Simulation summary

monoclinic Ag3AuSn2Te8Ti2 (space group C2) by PET-MAD-S 1.6 (machine-learned potential) -> heat of formation -0.29 eV atom⁻¹
C15 LaRh2, Ag atom occupying a Rh lattice site, 1 in 16 by r²SCAN (remark: doubtful: the average over energy may be far from the value at the Fermi level itself, and can even change the other way) -> density of states within about 0.4 eV of the Fermi energy 0.569 states/eV per atom
hexagonal IrN3Sr3 (space group P63/m), C atom occupying a N lattice site, 1 in 12 by PBEsol -> energy of substitution 1.66 eV
Co2Ir3W, (110)-oriented film, about 8 Å thick (on the ordered crystal's own axes), with Ni for the outermost Co by r²SCAN (remark: doubtful) -> workfunction 4.86 eV
orthorhombic Cu10InLa (space group Pmmm), Pd atom occupying a Cu lattice site (site 3 of 5), 1 in 20 by HSE06 -> density of states within about 0.4 eV of the Fermi energy 0.321 states/eV per atom
hexagonal BaInRh2 (space group P63/mmc), (10-10) face, 12.0 Å film by BEEF-vdW -> calculated bandgap energy 0.00 eV
tetragonal AuNiTaTi (space group P4mm) by PET-OMat-S (machine-learned potential) -> elastic constant C44 94.82 GPa, VRH Poisson's ratio 0.319, aggregate compressional wave velocity VP 4.525 km/s, aggregate shear-wave velocity VS 2.334 km/s, Debye characteristic temperature from elastic data 310.8 K
tetragonal Bi4Sc5Te (space group I4/m), (100) face, 9.3 Å film by HSE06 -> calculated bandgap energy 0.00 eV
orthorhombic Al2GaP3 (space group Cmc21) by LDA -> calculated lowest direct band-gap energy E_dir 1.693 eV
monoclinic MgO4SnZn (space group Cm), neutral Mg vacancy (6-fold site), 28-atom cell by HSE06 -> calculated occupied-unoccupied gap 0.000 eV, total magnetic moment per cell 2 Bohr magnetons, largest on-site spin moment 0.749 Bohr magnetons
hexagonal Hf3N2Sn (space group P63/mmc), neutral Hf vacancy (3-fold site), 36-atom cell by r²SCAN -> mean outward NN displacement Δr around the defect 0.042 Å, maximum host-atom displacement 0.111 Å
rhombohedral Hg2MgTe5Zn2 (space group R3m), Ga atom occupying a Hg lattice site (site 1 of 2), 1 in 8 by vdW-DF3-opt2 (remark: doubtful: it includes the strain energy of another functional's geometry) -> energy of substitution 0.05 eV
GeScTe3, Se atom occupying a Te lattice site (next to 3 Ge and 3 Sc) in a sheet, 1 in 12 by PET-OMAD-S (machine-learned potential) -> energy of substitution -0.65 eV
tetragonal tantalum arsenide (space group I41md), Cu atom occupying a Ta lattice site, 1 in 18 by HSE06 (remark: doubtful: it includes the strain energy of another functional's geometry) -> energy of substitution 3.37 eV
orthorhombic BiMg2O6P (space group Cmcm), S atom occupying an O lattice site (4-fold site), 1 in 24 by HSE06 -> energy of substitution 3.60 eV
tetragonal Ir9PdW2 (space group P4/mmm) by HISS -> density of states within about 0.4 eV of the Fermi energy 0.396 states/eV per atom
MgLaAg2 (space group P63/mmc) by r²SCAN -> length of lattice vector a 4.855 Å, c 9.421 Å, mass density 6.544 g/cc, mean nearest-neighbour (NN) spacing 2.957 Å, minimum interatomic distance 2.904 Å
orthorhombic CrHf2N3 (space group Immm), (001) face, 9.2 Å film by HSE06 (remark: doubtful: it includes the strain energy of another functional's geometry) -> γ_surf 2.86 J/m2
YZnSn2 (space group P4/nmm) by HSE06 -> density of states within about 0.2 eV of the Fermi energy 0.338 states/eV per atom
trigonal Cd2HgMg3Te6 (space group P3m1), neutral Cd on the Mg site (site 3 of 3), 48-atom cell, from the pure elements by AM05 (remark: doubtful: it includes the strain energy of another functional's geometry) -> defect formation enthalpy ΔHf 0.80 eV
trigonal CrNTa (space group P31m), (10-10) face, 8.7 Å film by HSE06 -> magnetic moment 0.87 μ_B/atom
L12 Fe3Ga by r²SCAN+rVV10 -> calculated bandgap energy 0.00 eV
hexagonal Al6IrSi2 (space group P-62m), (10-10) face, 11.5 Å film by PBEsol -> γ_surf 1.06 J/m2
monoclinic Al3As7Ga2In2 (space group Cm) by r²SCAN -> length of lattice vector a 7.097 Å, unit-cell parameter b 4.097 Å, c 23.59 Å